Computed values

compound  space group  system  theory  result
PtP2  Pa-3  on the lattice of PtAs2  PBEsol  mean nearest-neighbour distance 2.349 Å; average of the 4 shortest interatomic distances from the P site 2.452 Å
cubic PtTi  No. 198  -  r2SCAN  mean nearest-neighbour distance 2.630 Å; lattice parameter along the a axis 5.058 Å; average of the 7 shortest interatomic distances from the Ti site 2.703 Å
monoclinic Co2PtNiSi4  No. 6  -3% equibiaxial strain in (001), other strain components zero  PBEsol  mean nearest-neighbour distance 2.239 Å; minimum first-shell coordination distance d_min of Co 2.181 Å; longest Co bond length in the first coordination shell 2.775 Å
rhombohedral CaLa2HfZn4  No. 166  +2% [0001] uniaxial strain, lateral dimensions fixed  PBEsol  mean nearest-neighbour distance 2.994 Å; minimum first-shell coordination distance d_min of Ca 3.191 Å; longest Ca bond length in the first coordination shell 3.584 Å
hexagonal ordered Mg0.5Zn0.5Se  No. 186  +3.6% equibiaxial strain in (0001), other strain components zero  PBE  mean nearest-neighbour distance 2.562 Å; minimum first-shell coordination distance d_min of Zn 2.515 Å; longest Zn bond length in the first coordination shell 2.601 Å
2H-SiC  P63mc  +2% biaxial strain in the (11-20) plane, other dimensions held  PBEsol  mean nearest-neighbour distance 1.905 Å; minimum first-shell coordination distance d_min of Si 1.905 Å; longest Si bond length in the first coordination shell 1.934 Å
cubic PbSnO3  No. 221  in the BaSnO3 lattice  PBE  mean nearest-neighbour distance 2.268 Å; average of the 12 shortest interatomic distances from the Pb site 2.962 Å
orthorhombic Cd3ZnTe2Se2  No. 35  +1.5% [010] uniaxial strain, lateral dimensions fixed  LDA  mean nearest-neighbour distance 2.571 Å; minimum first-shell coordination distance d_min of Cd 2.645 Å; longest Cd bond length in the first coordination shell 2.767 Å
WMoS4  -  sheet, +2% uniaxial strain along a shortest lattice vector, other dimensions held  PBEsol  mean nearest-neighbour distance 2.393 Å; thickness excluding van der Waals radii 3.104 Å; minimum first-shell coordination distance d_min of Mo 2.396 Å; longest Mo bond length in the first coordination shell 2.405 Å
monoclinic Rb4NCl  No. 12  -3.6% equibiaxial strain in (001), other strain components zero  PBEsol  mean nearest-neighbour distance 2.865 Å; minimum first-shell coordination distance d_min of N 2.760 Å; longest N bond length in the first coordination shell 2.860 Å
trigonal W3SnS7Se  No. 156  in the W3VS7Se lattice  rev-vdW-DF2  mean nearest-neighbour distance 2.452 Å; average of the 6 shortest interatomic distances from the Sn site 2.522 Å
hexagonal BaSiN2  No. 187  in the PbSiN2 lattice  rev-vdW-DF2  mean nearest-neighbour distance 2.049 Å; average of the 3 shortest interatomic distances from the Ba site 2.049 Å
trigonal Ga3P2As  No. 156  in the In3P2As lattice  PBE  mean nearest-neighbour distance 2.583 Å; average of the 4 shortest interatomic distances from the Ga site 2.614 Å
rhombohedral CdSnSe2Te  No. 160  in the PbSnSe2Te lattice  rVV10  mean nearest-neighbour distance 2.869 Å; average of the 3 shortest interatomic distances from the Cd site 2.683 Å
cubic V6FeAu  No. 200  +2.4% shear deformation between [110] and [001]  PBEsol  mean nearest-neighbour distance 2.340 Å; minimum first-shell coordination distance d_min of Fe 2.581 Å; longest Fe bond length in the first coordination shell 2.632 Å
Mn3SnN  R-3m  +2.4% biaxial strain in the (0001) plane, other dimensions held  PBE  mean nearest-neighbour distance 2.186 Å; minimum first-shell coordination distance d_min of N 2.021 Å; longest N bond length in the first coordination shell 2.021 Å